| formula | symmetry | case | functional | result |
|---|---|---|---|---|
| 4H-CSi | - | substitutional vanadium on the silicon site next to a carbon vacancy defect, 4H polytype, charge +2, spin 1/2, on the hexagonal site of C and the quasi-cubic site of Si, about Cs symmetry, nucleus: Si with 4 C at 1.88 to 1.91 Å, 3.31 Å from the atom with the most spin | HSE | Voronoi spin population of the atom 0.009 electrons; s-projected spin magnetization within the atom's PAW sphere 0.003 electrons; spin-up minus spin-down p occupation in the atom's PAW sphere 0.005 electrons |
| monoclinic HfO2 | P21/c | Sr on Hf's site next to interstitial Cu, charge 0, spin 1/2, about C1 symmetry, nucleus: Hf with 7 O at 2.04 to 2.29 Å, 3.77 Å from the atom with the most spin | DD-PBE0 on HSE06 geometries | Voronoi spin population of the atom 0.003 electrons |